Calculated properties

| compound | space group | theory | remark | computed Eg [eV] | measured |
|---|---|---|---|---|---|
| monoclinic strontium plutonium iodide (SrPuI₄) | C2/m, No. 12 | HSE06 | - | 1.1 | - |
| tetragonal Zr-Fe-Zn compound Zr₂FeZn | P4/mmm, No. 123 | r²SCAN | - | 0.0 | - |
| monoclinic potassium terbium dysprosium telluride (K₂TbDyTe₄) | P2/m, No. 10 | r2SCAN+rVV10 | 4f levels left out | 1.5 | - |
| Rb6CuSi2O8 | P-1 | r2SCAN+U | - | 2.1 | - |
| monoclinic strontium titanium niobium oxide (Sr₂TiNbO₆) | C2/m, No. 12 | HSE06 | - | 0.0 | - |
| orthorhombic Sr₄N₂Se | Cmcm, No. 63 | HSE06 | - | 1.2 | - |
| orthorhombic In₅As₃Se₃ | Pmm2, No. 25 | GW (G0W0 from r2SCAN) | - | 1.0 | - |
| Ca3InN3 | P63/m | r²SCAN | - | 0.9 | - |
| BaFeBP2O9 | P-1 | r2SCAN+U | - | 2.9 | - |
| cubic silver manganese sulfide (AgMn₂S₄) | Fd-3m, No. 227 | HSE06 | - | 0.0 | - |
| orthorhombic CuSeS | Pmn2₁, No. 31 | r²SCAN | - | 0.0 | CuSeS (phase not stated): band gap 0 eV (a metal, no gap) |
| SrZnGa | P-6m2 | r²SCAN | - | 0.0 | - |
| Na3ScCr2S6 | C2/m | HSE06 | - | 2.7 | - |
| SrFe4As12 | Im-3 | r²SCAN | - | 0.0 | band gap 0 eV (filled skutterudite, a metal, no gap) |
| triclinic C₈H₁₃BaCoNO₁₀ | P-1, No. 2 | HSE06 | - | 4.9 | - |
| SrIn2Sn | P4/mmm | HSE06 | - | 0.0 | - |
| tetragonal RaPbZrTiO₆ | P4mm, No. 99 | r²SCAN | - | 1.9 | - |
| monoclinic C₆H₆S₅ | P2₁/c, No. 14 | HSE06 | - | 2.8 | - |
| monoclinic Co-Pd-Pt compound CoPd₄Pt₃ | C2/m, No. 12 | r²SCAN | - | 0.0 | - |
| tetragonal zirconium monosulfide (ZrS) | I4₁md, No. 109 | HSE06 | - | 0.3 | ZrS (NaCl type, Fm-3m): band gap 0 eV (a metal, no gap) |
| monoclinic Ba₂AsTe₄ | P2₁/m, No. 11 | HSE06 | - | 0.0 | - |
| triclinic silver copper gold fluoride (Ag₂CuAuF₆) | P-1, No. 2 | HSE06 | - | 2.6 | - |
| HgV2O6 | Pbca | HSE06 | - | 3.4 | - |
| Sr3Ca4Sn3N2 | Cmmm | r²SCAN | - | 0.0 | - |